Calculated properties

Crystal, Space group, Case, Theory, Remark, Result
SrCd2Ga2, "I4/mmm, tetragonal", structure optimized with r2SCAN, HSE06 + Boltzmann transport with a constant relaxation time, the same calculation in r2SCAN missed its lab check on Hall coefficients for a constant mean free path, ordinary low-field Hall coefficient RH for B ∥ a at 295 K (negative for electrons) 0.764 ×10⁻¹⁰ m³/C; ordinary part of the weak-field Hall coefficient at 295 K for H//c (RH < 0 if electron-like) 0.087 ×10⁻¹⁰ m³/C; directionally averaged low-field Hall coefficient R0 at T = 295 K 0.538 ×10⁻¹⁰ m³/C
reactant complex of the gas-phase reaction Si(CH3)3(N(CH3)2) + HOSiH2OSiH2OH → Si(CH3)3(OSiH2OSiH2OH) + HN(CH3)2, -, singlet; path: proton relay through the neighboring OH; second reactant: a molecular model of a pair of neighbouring silanols; surface modeled: silica, ωB97X-D3(BJ), -, r_Si–O (bond formed during the reaction) 4.75 Å; Mayer bond order of the Si–O bond formed in the reaction 0.00; r_H–N (bond formed during the reaction) 1.71 Å; Mayer bond order of the H–N bond formed in the reaction 0.12; r_H–O (bond formed during the reaction) 2.08 Å; Mayer bond order of the H–O bond formed in the reaction 0.05
beta-Si3N4, -, "pair made of a silicon-on-nitrogen antisite defect and the nitrogen vacancy, most favourable atomic arrangement for each defect charge", hybrid DFT (HSE06), its two charges lie on unlike sites or axes; not checked against measurements, "Fermi level above EV at which the stable charge state changes between 0 and -2, for a hydrostatic volume change of -1.5% 3.602 eV; Fermi level above EV at which the stable charge state changes between 0 and -2, for a hydrostatic volume change of +1.5% 3.631 eV; (0/-2) charge transition level above the VBM at -2% biaxial strain in the (001) plane 3.445 eV; (0/-2) charge transition level above the VBM at +2% biaxial strain in the (001) plane 3.746 eV; Fermi level above EV at which the stable charge state changes between 0 and -2, for the lowest-energy defect orientation at -1% strain under uniaxial stress along [100] 3.595 eV; Fermi level above EV at which the stable charge state changes between 0 and -2, for the lowest-energy defect orientation at +1% strain under uniaxial stress along [100] 3.726 eV"
Si•(Si₂O) dangling bond near the SiO2/Si0.75Ge0.25(001) interface with the Si0.75Ge0.25 held to the Si in-plane lattice, -, "0.7 Å into the Si0.75Ge0.25 from interface 2, total charge 0, reaction: Si• + H2O → Si-OH + H", hybrid DFT (HSE06), "one path at one site in one model; the released atom ends up bonded, not free; an end point may not be fully relaxed; more than one step, with one saddle converged; the path dips below its start; not checked against measurements", Ea (forward) 0.04 eV
substitutional Ba on the Al site at the 180° domain wall lying in the (10-10) plane of wurtzite AlN, -, "zigzag IDB*, defect charge -1 e, 1 defect/93 Å² of domain wall", HSE06 on r2SCAN+rVV10 geometries, "not checked against measurements; a deeper place may be missing; uncorrected for its images' field, which can attract the wall", "defect–wall interaction energy, with attraction counted as positive 0.108 eV"
amorphous HfO2 with 6.7 F per nm², -, "reaction Hf* + 4 F* + 2 HCl(g) → Hf vacancy + HfF2Cl2(g) + 2 HF(g) at a top Hf atom (originally bonded to 5 F and 1 O), 1.19 nm² cell", rev-vdW-DF2//r2SCAN+rVV10, "r2SCAN+rVV10 missed its lab check on which materials etch; one patch of a glass that a learned potential made; the surface is metastable, as it has a lower form", overall reaction energy per atom removed 3.82 eV
"amorphous multicomponent oxide with In, Ga and Zn cations in a mole ratio of 1:3:6", -, "O atom (bonded to 1 In and 2 Zn; 2.99 Å from the defect) at an O vacancy (charge 0; the missing O was bonded to 1 In, 2 Ga and 1 Zn; nearest metals Ga at 1.7 Å, Ga at 1.7 Å, Zn at 1.8 Å, In at 2.7 Å and Ga at 3.2 Å)", DFT (r2SCAN), not checked against measurements; a learned potential made the glass; with the core hole its sign may differ, initial-state O 1s core-level binding energy shift relative to the O average in the defect-free film -0.55 eV; initial-state ΔBE(O 1s) vs. the same atom without the defect 0.12 eV
bare tungsten(110), -, "reaction [C6H5N]H* + Hf(OiPr)4 → [C6H5N]Hf(OiPr)3* + iPrOH (Hf(OiPr)4 = tetraisopropoxohafnium) at a full inhibitor layer of aniline (bound by aniline → C6H6N* + ½ H2; 2.0 per nm²), 1.48 nm² of surface per supercell", r2SCAN+rVV10, -, "qB(reacting N, TS) from Bader charge analysis -1.46 e; qB(reacting H, TS) from Bader charge analysis 0.55 e; qB(reacting Hf, TS) from Bader charge analysis 2.57 e; qB(reacting O, TS) from Bader charge analysis -1.22 e"
the gas-phase dissociative ionization e⁻ + CF2ClBr → CF2Cl + Br⁺ + 2 e⁻, -, -, ωB97M-V//ωB97X-D3(BJ), -, thermochemical threshold Eth(0 K) 14.45 eV
amorphous Al2O3 with 7.2 OH per nm², -, "dicarbonyl(methylcyclopentadienyl)(nitrosyl)molybdenum adsorbed on a full inhibitor layer of (dimethylamino)trimethylsilane (bound by SiMe3(NMe2) + H* → SiC3H9* + C2H7N; 2.7 per nm²), 1.11 nm² cell", HSE06-D3(BJ)//r2SCAN+rVV10, not checked against measurements; one patch of a glass that a learned potential made; the slab has a lower form, "molecular adsorption energy, E(surface + molecule) − E(surface) − E(molecule) -0.81 eV"
second intermediate in the aqueous cleavage of the Ge-N bond of Ge(OH)3-NH2 (a cluster model of the oxidised surface of a nitride of Ge) by acid hydrolysis with H3O⁺, -, "3 further explicit waters, etchant at 1 mol/L, associative path; at this point: adduct", B3LYP-D4/C-PCM, -, r(Ge–N_leaving) 2.053 Å
"amorphous multicomponent oxide with In, Ga and Zn cations in a mole ratio of 5:1:6", -, "O atom (neighbours Zn at 2.02 Å (which has 4 O), In at 2.08 Å (5 O), In at 2.33 Å (4 O), In at 2.36 Å (6 O); 4.62 Å from the defect) at an O vacancy holding one H (charge 0; as H on metal; the missing O was bonded to 3 In and 1 Zn; nearest metals Zn at 1.9 Å, In at 2.5 Å, Zn at 2.6 Å, In at 2.6 Å and In at 2.8 Å)", DFT (r2SCAN), a learned potential made the glass; the structure isn't a minimum in HSE06; it may ionize in a larger cell; this form is never the stable one in HSE06, s-projected atomic spin population (PAW sphere) 0.008 electrons; p-projected spin density integrated over the atomic PAW sphere 0.033 electrons